Computed values

SevenNet-l3i5 (machine-learned potential) gives the (010) surface plane of monoclinic Al4GaP2Sb3 [Cm] (6.2 Å film) a surface energy γ of 0.58 J/m2.
r²SCAN+D3(BJ) predicts that monoclinic SnHf2S5Se [Cm] has an effective mass of electrons of 0.53 m_e.